Computed values

K4NiPdS4 (C2/m) | DFT-PBEsol | volume: 22.8 Å³ per atom
Ag2AsPO6 (C2/m) | DFT-PBEsol | formation energy: -1.22 eV per atom
Y2Ir2Co (Immm) | BLYP (remark: doubtful: it includes the strain energy of another functional's geometry) | formation energy: -0.72 eV per atom
NaNCO (Cm), on the lattice of AgNCO | DD-r2SCANH | calculated band gap: 8.57 eV
Hf5Se4 (I4/m) | DFT-PBEsol | bulk modulus: 97 GPa
CoPt3Ni2Si3 (Imm2) | r2SCAN+SOC | calculated band gap: 0.00 eV
AlB2N2Sb (P3m1) | PET-MAD-S 1.6 (machine-learned potential) | lowest optical phonon at the zone centre (negative if imaginary): 128.7 cm⁻¹
ordered Hf0.5Zr0.5Sb0.5P0.5 (P-6m2), on the lattice of HfZrAsP | TM | density of states within about 0.2 eV of the Fermi level: 0.200 states/eV per atom